First-principles data

PBE0-D3(BJ) run on gaseous SiCl2 finished: dipole moment (magnitude) = 0.90 D, highest occupied molecular orbital energy = -7.79 eV, calculated HOMO-LUMO gap = 4.89 eV, zero-point energy (ZPE) = 7.3 kJ mol⁻¹, Sm° (T = 298 K) = 282 J/(mol K)
ωB97M-V without VV10//ωB97X-D3(BJ) run on gaseous TiF4(thf), name: tetrafluoro(tetrahydrofuran)titanium finished: permanent electric dipole moment = 5.84 D
scalar-relativistic r²SCAN run on isolated Si⁰–Pb⁰ atom pair, lowest state found, a positive value means Pb is the positive end of the dipole finished: dipole moment function μ(R) at R = 2 Å = 0.82 D, dipole moment function μ(R) at R = 2.2 Å = 1.05 D
PBE0-D3(BJ) run on gaseous Ta(iPr)F4 finished: permanent electric dipole moment = 2.32 D, highest occupied molecular orbital (HOMO) energy = -8.33 eV, calculated HOMO–LUMO gap = 6.26 eV, zero-point energy (ZPE) = 266.9 kJ mol⁻¹, standard-state entropy at 298 K = 448 J/(mol K), wavenumber of the strongest IR-active mode in the harmonic approximation = 646 cm-1